DFT results

crystal; case; functional; remark; result
amorphous indium gallium zinc oxide with an atomic ratio of In:Ga:Zn = 1:1:4; "Zn atom (bonded to 5 O; to 4 O without the defect; 3.67 Å from the defect) at interstitial H (charge -1; as H on metal; nearest metals Zn at 1.6 Å, Ga at 2.2 Å, Ga at 2.6 Å, Ga at 3.0 Å and Zn at 3.1 Å)"; r2SCAN meta-GGA; "such values missed their lab check; a learned potential made the glass; usually not the lowest form at this charge; includes a lasting rearrangement of the glass"; "nuclear quadrupole coupling constant C_Q of ⁶⁷Zn 8.6 MHz; electric-field-gradient (EFG) asymmetry η 0.80"
amorphous In-Ga-Zn oxide (In:Ga:Zn = 1:4:1); "Zn atom (bonded to 5 O; 2.18 Å from the defect) at an O vacancy holding two H (charge +2; as one H on metal and a hydroxyl; the missing O was bonded to 1 In, 1 Ga and 1 Zn; nearest metals Ga at 2.0 Å, In at 2.2 Å, Zn at 2.2 Å, Ga at 3.2 Å and Ga at 3.8 Å)"; LAK on r2SCAN geometries; "such values missed their lab check; a learned potential made the glass"; nuclear quadrupole coupling constant C_Q of ⁶⁷Zn 20.1 MHz
amorphous In-Zn oxide (In:Zn = 1:3); "Zn atom (bonded to 4 O; 3.37 Å from the defect) at an O vacancy holding one H (charge -1; as H on metal; the missing O was bonded to 2 In and 2 Zn; nearest metals Zn at 2.1 Å, In at 2.2 Å, In at 2.3 Å, Zn at 2.8 Å and Zn at 3.0 Å)"; LAK on r2SCAN geometries; "such values missed their lab check; a learned potential made the glass; it may ionize in a larger cell; metals trap two of the electrons, and in HSE06 such forms are almost never as stable as charge +1"; nuclear quadrupole coupling constant C_Q of ⁶⁷Zn 22.1 MHz
amorphous GaZnO_x (Ga/Zn = 1/5); "Zn atom (bonded to 4 O; 3.59 Å from the defect) at interstitial H (charge -1; as H on metal; nearest metals Zn at 1.7 Å, Zn at 1.7 Å, Zn at 2.2 Å, Zn at 2.8 Å and Zn at 3.4 Å)"; r2SCAN meta-GGA; "such values missed their lab check; a learned potential made the glass; usually not the lowest form at this charge; the sign means little, as η is near 1"; "nuclear quadrupole coupling constant C_Q of ⁶⁷Zn -7.2 MHz; electric-field-gradient (EFG) asymmetry η 0.94"